## O vacancy with added F near the interface of SiO2 on the polar faces of GaN, 1.4 Å into the amorphous SiO2 from interface 2, the N face, (000-1), of GaN against SiO2
HISS results
remark: one site in one model; includes a wider rearrangement of the stack; not checked against measurements
binding energy (positive if bound) relative to a free F atom (Fermi level at the VBM of GaN): 2.46 eV
binding energy (positive if bound) relative to a free F atom (Fermi level at mid-gap of GaN): 4.49 eV

## an O dangling bond (backed by one Si) with added F near the interface of SiO2 on Si(001), 4.0 Å into the amorphous SiO2 from interface 1
HISS results
remark: one site in one model; the site was built around H, so may be tight; a lower structure may be missing; the passivant doesn't stay bonded at the defect; the defect moves or rebonds away from this site; not checked against measurements
binding energy (positive if bound) relative to a free F atom (charge -1 before and after): 1.87 eV
binding energy (positive if bound) relative to a free F atom (Fermi level at the VBM of Si): 1.87 eV
binding energy (positive if bound) relative to a free F atom (Fermi level at mid-gap of Si): 1.87 eV
binding energy (positive if bound) relative to a free F atom (Fermi level at the CBM of Si): 2.47 eV